Simulation summary

## amorphous-phase InGaZnO4, O atom (neighbours Ga at 1.82 Å (which has 4 O), Zn at 1.95 Å (4 O), In at 2.12 Å (6 O); 3.06 Å from the defect) at an O vacancy holding one H (charge -1; as H on metal; the missing O was bonded to 1 In and 3 Ga; nearest metals Ga at 2.0 Å, Ga at 2.2 Å, Ga at 2.5 Å, In at 2.5 Å and In at 2.9 Å)
HSE06 on r2SCAN geometries results
remark: such values missed their lab check; a learned potential made the glass; metals trap two of the electrons, and in HSE06 such forms are almost never as stable as charge +1
quadrupole coupling C_Q of ¹⁷O: 4.14 MHz
field-gradient asymmetry η: 0.33

## gas-phase ion-pair formation e⁻ + GaCl(NEtMe) → Ga(NEtMe)⁺ + Cl⁻ + e⁻
CCSD(T)//ωB97X-D3(BJ) results
remark: not checked against measurements
thermochemical threshold energy at 0 K: 6.36 eV

## parallel bilayer of InSe in AbbA AbbA stacking, at +1% biaxial strain, sites lettered from the bottom, anions in capitals
r2SCAN+rVV10 results
remark: not checked against measurements
energy relative to AbbA BccB stacking: 90.48 meV per unit cell
interlayer spacing between the facing atomic planes: 3.891 Å

## an O vacancy near the interface of amorphous HfO2 on amorphous In3GaZn2O8, 3.9 Å into the amorphous In3GaZn2O8 from interface 2, at a site bonded to 4 In
TASK results
remark: one site in one model; one charge is only metastable; the defect moves or rebonds away from this site; not converged with the cell's size; a lower structure may be missing; the same calculation in HSE06 missed its lab check
transition level above valence band of amorphous In3GaZn2O8 (+2/+1): 4.08 eV